First-principles data

Formula & Case & Theory & Remark & Energy change on dissociation at 0 K [eV] \\
\hline
gas-phase dissociation (CF3)2C=CH2⁺ → CF3C(CF2)CH2⁺ + F & parent molecule: hexafluoroisobutene & ωB97M-V//ωB97X-D3(BJ) & not checked against measurements & 1.62 \\
gas-phase dissociation Rh(NH2)(OAc)2⁻ (rearranged) → Rh(NH2)(OAc)⁻ (rearranged) + OAc & - & ωB97M-V//ωB97X-D3(BJ) & not checked against measurements & 3.76 \\